Calculated properties

formula & space group & theory & static refractive index n(0) & electronic part of the relative permittivity (ε$_{el}$) & refractive index at a wavelength of 589 nm & long-wavelength birefringence & 589 nm birefringence & Abbe number V$_d$ \\
\hline
CaCuO$_2$ & P2$_1$/c & r²SCAN shifted to the HSE06 gap & 2.15 & 4.64 & 2.28 & 0.402 & 0.545 & 11 \\